HSE06 hybrid DFT run on Ti₂MoCu intermetallic (P4/mmm) finished: volume per atom = 15.2 A^3/atom
HSE06 hybrid DFT run on Pd₂Cu intermetallic (P6₃/mmc) finished: calculated energy band gap = 0.00 eV
HSE06 hybrid DFT run on Mo₂RhCo intermetallic (Pmmm) finished: calculated energy band gap = 0.00 eV
TPSS run on Ca₃BeN₂O (P4/mmm) finished: effective mass of electrons = 0.34 m₀
DFT (PBEsol) run on magnesium copper zinc selenide MgCuZn₂Se₄ (I4̄2m), same cell size and shape as MgAgZn₂Se₄ finished: near-Fermi-level density of states (DOS, window half-width ≈ 0.2 eV) = 0.615 states/eV per atom
rMS-RPBEl run on ordered Cd₀.₅Hg₀.₂₅Zn₀.₂₅Se (P3m1), same cell size and shape as Cd₂HgZnS₄ finished: calculated energy band gap = 0.57 eV
DFT (PBEsol) run on niobium hafnium carbide Nb₂HfC₃ (Immm) finished: calculated energy band gap = 0.00 eV
BLYP run on potassium lead iodide K₂PbI₄ (C2/m) finished: volume per atom = 50.3 A^3/atom
r2SCAN meta-GGA run on Hg2Cd3S2Te3 (Imm2) finished: volume per atom = 31.2 A^3/atom
PBEsol+DMFT run on Ti₂TaIr intermetallic (P4₂/mmc) finished: calculated energy band gap = 0.00 eV
optB88-vdW run on copper silver silicide Cu₅AgSi (P4/mmm) finished: formation energy per atom = 0.09 eV atom⁻¹
PET-OMAD-S (machine-learned potential) run on V3C2N (C2/m) finished: volume per atom = 8.6 A^3/atom
WC run on PbZn₃TeSSe₂ (Cm) finished: calculated smallest direct gap = 1.527 eV
DFT (PBEsol) run on calcium zinc oxide Ca₃Zn₅O₈ (P3m1) finished: volume per atom = 13.7 A^3/atom
TM run on Pt2CuGa (Pmmm) finished: volume per atom = 13.8 A^3/atom
BEEF-vdW run on Y2PtAl (Amm2) finished: volume per atom = 23.8 A^3/atom